Ru4O5 in Cmcm
functional: vdW-DF-cx
density of states within about 0.4 eV of the Fermi level: 0.827 states/eV per atom

ErOH in F-43m
functional: LDA (VWN)
net moment: 1.0 μB/atom

Ti2Fe2Rh2InAl in P-4m2
functional: PET-OMat-S (machine-learned potential)
elastic constant C44: 99.49 GPa
Poisson's ratio (Hill average): 0.273
longitudinal speed of sound in a polycrystal: 6.084 km/s
transverse speed of sound in a polycrystal: 3.398 km/s
elastic Debye temperature: 466.3 K

PbMn3 in Pm-3m
functional: PBEsol
remark: not the ground state
lowest optical phonon at the zone centre (negative if imaginary): 126.7 cm⁻¹

Ni3CrSe2S2 in Cmm2
functional: SevenNet-l3i5 (machine-learned potential)
remark: without LO-TO splitting
top optical phonon: 413 cm-1

AgNi2Fe in P4/mmm
functional: SevenNet-0 (machine-learned potential)
remark: doubtful: it relaxed to a cell whose proportions differ from the given one's by over 8%
energy of formation: 0.1 eV/atom

Ta2NaAgO6 in Amm2
functional: PBEsol
bulk modulus: 213 GPa

C2H8MnN2O4Te2 in P21/c, at p = 8 GPa
functional: HSE06
mean electron mass: 0.63 m_e

Al2In2SeS3 in C2/m, C2/m atomic arrangement with 40% mixed pairs
functional: PBEsol
density of states within about 0.4 eV of the Fermi level: 0.076 states/eV per atom
energy relative to the Cm order with 40% unlike pairs: -0.578 meV/atom

ScAlO3 in R-3
functional: PBEsol
lowest optical phonon at the zone centre (negative if imaginary): 206.0 cm⁻¹
mean electronic relative permittivity: 4.290
long-wavelength refractive index (mean over directions): 2.071
birefringence (extraordinary less ordinary index): -0.149

TiHfMgO5 in Cmc21, biaxial ε∥ = +2.4%, (001) plane
functional: r²SCAN
volume: 13 Å³/atom

V in Im-3m, +2% biaxial strain in the (111) plane, other dimensions held
functional: r²SCAN
density of states within about 0.2 eV of the Fermi level: 1.763 states/eV per atom
mean Fermi velocity: 3.934 10⁵ m/s
energy relative to the unstrained cell: 12.86 meV/atom
mean in-plane stress, positive in tension: 7.430 GPa